{"formula": "Y3Co3In", "sg": "Cmcm", "xc": "r²SCAN", "remark": "doubtful: two programs disagree under PBEsol", "largest atomic spin magnetic moment [μ_B]": 1.363}
{"formula": "tetragonal Fe₂Ni₉Pb", "sg": "#123", "xc": "LDA", "remark": "doubtful: it includes the strain energy of another functional's geometry", "formation energy per atom [eV/atom]": 0.04}
{"formula": "orthorhombic C₃Si", "sg": "#51", "case": "+4.5% (001) biaxial strain", "xc": "SevenNet-l3i5 (machine-learned potential)", "remark": "doubtful: it relaxed to a cell whose proportions differ from the given one's by over 8%", "atomic volume [Å^3/atom]": 8.4}
{"formula": "rhombohedral VHfTaTe₆", "sg": "#146", "xc": "r2SCAN+D3(BJ)", "density of states within about 0.2 eV of the Fermi energy [states/eV per atom]": 0.385, "spin polarization around the Fermi energy [%]": 35.96, "largest atomic spin magnetic moment [μ_B]": 2.023}